First-principles data

Calculations on BiSb3Te6 (space group R3m) (+0.75% biaxial strain in the (0001) plane) with PBE+D3(BJ) yield a mean atomic volume of 32.2 Å3/atom.

Calculations on monoclinic titanium molybdenum germanide TiMo3Ge8 (space group Pm, monoclinic) (uniaxially strained by -3% along [100]) with PBEsol yield a calculated bandgap energy of 0.00 eV.